DFT results

Ge3Si7 (R3m), +0.75% biaxial strain in the (0001) plane | MACE-MPA-0 (machine-learned potential) | lowest optical phonon frequency at Γ (imaginary shown as negative) 61.07 cm^-1
HgZn4SSe4 (R3m), +1% biaxial strain in the (10-10) plane, other dimensions held | Stillinger-Weber (force field) | lowest optical phonon frequency at Γ (imaginary shown as negative) 37.44 cm^-1
Ba3Cu2Cd2As4 (P-3m1) | MACE-MPA-0 (machine-learned potential) | lowest optical phonon frequency at Γ (imaginary shown as negative) 36.34 cm^-1
Ru2MnGa (Fm-3m), on the lattice of Co2MnGa | SevenNet-l3i5 (machine-learned potential) | lowest optical phonon frequency at Γ (imaginary shown as negative) 139.5 cm^-1
In2Al2P3Sb (R3m), +2% biaxial strain in the (11-20) plane, other dimensions held | PET-OMat-S (machine-learned potential) | lowest optical phonon frequency at Γ (imaginary shown as negative) 42.37 cm^-1
TiRuCoGa (F-43m), at 2 GPa | BEEF-vdW | lowest optical phonon frequency at Γ (imaginary shown as negative) 223.0 cm^-1
InGeTe2 (R-3m) | vdW-DF2 | lowest optical phonon frequency at Γ (imaginary shown as negative) -40.29 cm^-1
Cd3ZnSe4 (R3m), at 1 GPa | r2SCAN | lowest optical phonon frequency at Γ (imaginary shown as negative) 26.66 cm^-1
W3Nb (Ama2) | PBEsol | lowest optical phonon frequency at Γ (imaginary shown as negative) 101.8 cm^-1 | electron-phonon coupling constant λ 0.500 | electron mean free path at room temperature 4.492 nm
In3AlP4 (I-42m), -2.4% biaxial strain in the (100) plane | r2SCAN | lowest optical phonon frequency at Γ (imaginary shown as negative) 75.42 cm^-1 | mean high-frequency relative permittivity 8.855 | long-wavelength index of refraction (isotropic average) 2.976
La5Ag (P4/mmm), +1% biaxial strain in the (110) plane | r2SCAN | lowest optical phonon frequency at Γ (imaginary shown as negative) 36.92 cm^-1
PB3O6 (C2) | PBEsol | lowest optical phonon frequency at Γ (imaginary shown as negative) -58.42 cm^-1 | mean high-frequency relative permittivity 3.138 | long-wavelength index of refraction (isotropic average) 1.771